Computed values

compound; system; theory; remark; result
hydroxylated monoclinic HfO2(001), with 7.6 bridging OH per nm²; "Cl atom (in Cl3Hf; bonded to Hf, and to Hf of the surface; accepting an H bond from O) of the adsorbed product of the step O-H* + HfCl4 → O-HfCl3* + HCl, coverage 0.95 per nm²"; HSE06 ΔSCF on r2SCAN+rVV10 geometries; "not checked against measurements; the product may have lower forms"; core-level Cl 2p3/2 binding-energy shift (relative to Cl bonded to Hf in gaseous HfCl4) -1.94 eV
amorphous Al2O3 bearing 7.2 OH groups per square nanometer; Cl atom (bonded to Ta) of intact adsorbed TaCl5, areal coverage of 0.90 per square nanometer; HSE06 ΔSCF on r2SCAN+rVV10 geometries; "not checked against measurements; one small patch, and a learned potential made the glass; the surface is metastable, as it has a lower form; a bond of the surface opens"; core-level Cl 2p3/2 binding-energy shift (relative to Cl bonded to Ta in gaseous TaCl5, 2.27 Å from its heavy neighbour) -3.53 eV
bare (111)-oriented copper surface; "Cl atom (in Cl4Mo; bonded to Mo, and to Cu of the surface; one of 2 alike) of the adsorbed product of the step MoCl5 → MoCl4* + Cl*, areal coverage of 1.14 per square nanometer"; r2SCAN ΔSCF on r2SCAN+rVV10 geometries; "not checked against measurements; the product may have lower forms"; "core-level Cl 2p3/2 binding-energy shift (relative to Cl bonded to H in gaseous HCl, after adding the adsorbate-free surface's work function) -4.23 eV; initial-state part of the Cl 2p3/2 shift (relative to Cl bonded to H in gaseous HCl, after adding the adsorbate-free surface's work function) -0.09 eV; final-state (screening) part of the Cl 2p3/2 shift (relative to Cl bonded to H in gaseous HCl, after adding the adsorbate-free surface's work function) -4.14 eV"
amorphous InGaZnO4 bearing 6.9 OH groups per square nanometer; "Cl atom (in ClHSi; bonded to Si; accepting an H bond from O) of the adsorbed product of the step O-H* + O-SiHCl2* → (O)2SiHCl* + HCl (earlier: SiHCl3 binds at O-H and loses Cl as HCl), areal coverage of 0.86 per square nanometer"; r2SCAN ΔSCF on r2SCAN+rVV10 geometries; "not checked against measurements; one small patch, and a learned potential made the glass; the surface is metastable, as it has a lower form; the product may have lower forms"; "core-level Cl 2p3/2 binding-energy shift (relative to Cl bonded to Si in gaseous SiHCl3) -2.08 eV; initial-state part of the Cl 2p3/2 shift (relative to Cl bonded to Si in gaseous SiHCl3) -0.86 eV; final-state (screening) part of the Cl 2p3/2 shift (relative to Cl bonded to Si in gaseous SiHCl3) -1.22 eV"
bare (110)-oriented molybdenum surface; "Cl atom (bonded to 3 Mo of the surface; one of 3 alike) of the adsorbed product of the step TiCl2* → TiCl* + Cl* (earlier: TiCl4 dissociates at its bond to Cl, then the fragment gives Cl to the face), areal coverage of 0.89 per square nanometer"; RPBE ΔSCF on r2SCAN+rVV10 geometries; "not checked against measurements; the product may have lower forms"; core-level Cl 2p3/2 binding-energy shift (relative to Cl bonded to Ti in gaseous TiCl4, after adding the adsorbate-free surface's work function) -2.09 eV
unpassivated silicon (100) in the p(2×2) tilted-dimer structure; "Cl atom (bonded to Ta; Cl-Ta 2.30 Å) of intact adsorbed TaCl5, areal coverage of 0.85 per square nanometer"; HSE06 ΔSCF on r2SCAN+rVV10 geometries; "not checked against measurements; partly dissociated, with a bond stretched by over 18%; at best metastable, as a reacted form is lower; less sure, as electrons probably drifted into a level that the hole pulls down; a charge-transfer final state, so the main line may lie higher"; core-level Cl 2p3/2 binding-energy shift (relative to Cl bonded to Ta in gaseous TaCl5, 2.27 Å from its heavy neighbour) -1.99 eV
bare (111)-oriented aluminum surface; Cl atom (bonded to Al, and to Al of the surface) of intact adsorbed AlMe2Cl, areal coverage of 0.91 per square nanometer; r2SCAN ΔSCF on r2SCAN+rVV10 geometries; not checked against measurements; "core-level Cl 2p3/2 binding-energy shift (relative to Cl bonded to Al in gaseous AlMe2Cl, after adding the adsorbate-free surface's work function) -2.03 eV; initial-state part of the Cl 2p3/2 shift (relative to Cl bonded to Al in gaseous AlMe2Cl, after adding the adsorbate-free surface's work function) 0.67 eV; final-state (screening) part of the Cl 2p3/2 shift (relative to Cl bonded to Al in gaseous AlMe2Cl, after adding the adsorbate-free surface's work function) -2.70 eV"
bare AlN(10-10); "Cl atom (in ClMoO2; bonded to Mo, and to Al of the surface) of reacted MoO2Cl2 (split into ClMoO2 (on Al and N) and Cl (on Al)), coverage 1.08 per nm²"; HSE06 ΔSCF on r2SCAN+rVV10 geometries; "not checked against measurements; other products may be lower"; core-level Cl 2p3/2 binding-energy shift (relative to Cl bonded to Mo in gaseous MoO2Cl2) -3.00 eV